{"compound": "Al3CuRu2", "system": "slab cut parallel to the (010) plane, about 12 Å thick ({110} on the underlying cubic axes), with Co for the outermost Ru", "method": "r2SCAN meta-GGA", "net magnetization [Bohr magnetons per atom]": 0.2}
{"compound": "ZnRh3La2", "space_group": "R-3m", "system": "neutral La_{Rh} center, 24-atom cell, from the pure elements", "method": "r2SCAN+rVV10+SOC", "remark": "doubtful: it includes the strain energy of another functional's geometry", "ΔEf [eV]": 2.9}